Calculated properties

CuPt-ordered InAlP2 [R3m], +2.25% uniaxial strain along [11-20] by GFN1-xTB (tight binding) → average volume per atom 24 A^3/atom
ReSTe [R3m, #160] by MACE-MPA-0 (machine-learned potential) (remark: doubtful: it includes the strain energy of another functional's geometry) → formation energy from the elements 0.0 eV per atom
Ga2NP [P3m1, #156], uniaxially strained by +2.4% along [0001], zero transverse strain by r²SCAN → near-Fermi-level density of states (DOS, window half-width ≈ 0.2 eV) 0.074 states/eV per atom, ΔE vs. the undeformed cell 7.589 meV per atom, σ (uniaxial, tension positive) 6.208 GPa
CdHg2ZnTe4 [Pmm2, #25] by LAK (remark: doubtful: it includes the strain energy of another functional's geometry) → formation energy from the elements -0.3 eV per atom